r2SCAN predicts that a Re atom occupying a Cu lattice site in wurtzite-stannite MgCu2SiS4 (site fraction 1/8) (remark: doubtful: differences from other cells or methods may come from unequal k-meshes, smearings or other settings) has a maximum local spin moment of 0.893 μB.
TASK gives a (001)-oriented surface of gadolinium(III) telluride [Pnma] (11.6 Å thick) a maximum local spin moment of 6.813 μB.
r2SCAN gives WCo5 [Pm] (remark: doubtful) a maximum local spin moment of 1.941 μB.
r2SCAN+SOC predicts that rhombohedral NdOF [R-3m] has a maximum local spin moment of 2.666 μB and a maximum absolute site-resolved orbital moment m_orb of 0.572 μB.
r2SCAN gives zircon-type gadolinium vanadate a maximum local spin moment of 6.934 μB.
r2SCAN predicts that an Ag atom occupying a Cd lattice site (next to 4 S) in Mg2Cd3S4Te [I-4m2] (site fraction 1/15) has a maximum local spin moment of 0.129 μB.
BEEF-vdW gives VO3 [C2/m] a maximum local spin moment of 0.809 μB.
mBEEF predicts that RbCaVCl6 [P312] has a maximum local spin moment of 1.986 μB.